We ran scalar-relativistic r2SCAN on an isolated pair of neutral Na and S atoms (lowest electronic state found, positive if the S end is positive) and found that its dipole moment function μ(R) at R = 0.125 Å is 2.27 D, its dipole moment function μ(R) at R = 0.15 Å is 1.84 D, its dipole moment function μ(R) at R = 0.2 Å is 3.73 D, its dipole moment function μ(R) at R = 0.25 Å is 1.14 D, its dipole moment function μ(R) at R = 0.3 Å is 1.16 D and its dipole moment function μ(R) at R = 0.35 Å is -0.64 D.
When interstitial H in amorphous In-Zn oxide (In:Zn = 1:3) (charge -1, with H bonded to In at 1.76 Å, and 2.56 Å from the nearest O) is calculated with DFT-r2SCAN (remark: a learned potential made the glass; this method's wavenumbers just missed their lab check), the highest harmonic vibrational frequency of H is 1644 cm^-1 and the Bader charge on H is -0.39 e.
We ran DFT-HSE06 on a complex of N at a substitutional site and an interstitial H atom in C (Fd3̄m) (charge +1, spin 1/2, about C3v symmetry, nucleus: C with 4 C at 1.52 to 1.55 Å, 2.27 Å from the atom with the most spin, mean of 3 alike) and found that its smallest-magnitude principal value of the ¹³C hyperfine tensor is 21.4 MHz, its ¹³C hyperfine principal value A2 (intermediate in magnitude) is 21.8 MHz, its principal ¹³C hyperfine coupling constant of largest magnitude is 35.0 MHz and its core polarisation term of the ¹³C isotropic HFCC is -3.88 MHz.
When an ordered monolayer of the phosphonic acid C12H24F3O3P (R-PO(OH)2 → RPO3H* + ½ H2, R = 12,12,12-trifluorododecyl) on bare Cu(111) (3.04 molecules per nm², 1 per cell) is calculated with rev-vdW-DF2 (remark: this kind of calculation missed its lab check; such changes were mostly too negative), the work-function modification Δϕ due to the coating is -0.34 eV.
When a Cl atom (bonded to Mo, and to Al of the surface; one of 2 alike) of intact adsorbed MoOCl4 on bare α-Al2O3(0001) (coverage 0.73 per nm²) is calculated with HSE06 ΔSCF on r2SCAN+rVV10 geometries (remark: not checked against measurements; partly dissociated, with a bond stretched by over 18%; a bond of the surface opens), the Cl 2p3/2 XPS chemical shift referenced to the Cl atom bonded to Mo in the free MoOCl₄ molecule is -1.31 eV.
When ZrPtGe (Pnma) (after r2SCAN structural relaxation, unit cell with b < a < c) is calculated with DFT-r2SCAN (remark: its Fermi surface is small, so slight doping could change this greatly), the ballistic-limit conductance per cross-sectional area, current crossing the (111) plane is 0.0472 ×10¹⁵ S/m².
When an Bi-atom interstitial in amorphous SiCN:H film material with hydrogen concentration of 39 at.% (averaged over the lowest-energy site in each cell) is calculated with PBEsol on r2SCAN geometries (remark: not checked against measurements; the glass is a bond-switching model), the (2+/+) level relative to the valence band maximum is 0.12 eV, the (+/0) level relative to the valence band maximum is 0.95 eV and the (0/-) level relative to the valence band maximum is 1.97 eV.
We ran transition-state theory on r2SCAN+rVV10 with RPBE's prefactor on a single C adatom on the Ni(111) surface (remark: this method missed its lab check on barriers) and found that its hopping rate per path in the easiest direction at 25 °C is 1.3e+07 s⁻¹, its hopping rate per path in the easiest direction at 100 °C is 2.1e+08 s⁻¹, its hopping rate per path in the easiest direction at 250 °C is 4.9e+09 s⁻¹ and its hopping rate per path in the easiest direction at 400 °C is 2.9e+10 s⁻¹.
When monoclinic (P21/c) ZrO2 with Mo on 12.5% of the cation sites and compensating vacancies on 6.25% of the cation sites (stress-free, one quasi-random Zr26Mo4O64 cell) is calculated with r2SCAN+rVV10, the mean static relative permittivity at constant strain is 21.3, the ε_min^S (static, smallest principal value) is 17.3, the intermediate principal value of the clamped static dielectric tensor is 23.0 and the maximum principal value of the clamped static dielectric tensor (constant strain) is 23.7.
When orthorhombic Pca2₁ ZrO₂ (film orientation (111), biaxial strain +3%, switching mode uniform, path via Pbcm with O through the cation planes) is calculated with r2SCAN+rVV10 (remark: this method missed its lab check; real films switch at far lower fields), the intrinsic switching field from the maximum slope of the energy path, forward is 14.9 MV/cm and the intrinsic switching field from the maximum slope of the energy path, backward is 14.9 MV/cm.
When the elementary step CCHCH₂CH(O)CHC* + O* → CCHCH(O)CH₂CC* + OH* on W(110) is calculated with rev-vdW-DF2 (remark: this method missed its lab check), the activation barrier from reactants adsorbed at infinite separation is 1.57 eV.
When B/Rh(111) (most favorable site, 1.8 B atoms nm⁻²) is calculated with r2SCAN+rVV10 on rescaled rev-vdW-DF2 geometries (remark: the same calculation in rev-vdW-DF2 missed its lab check on pure metals; the slab may have a lower magnetic state), the B adsorbate formation energy relative to BH₃(g) less 3/2 H₂(g) (negative means exothermic) is -1.36 eV.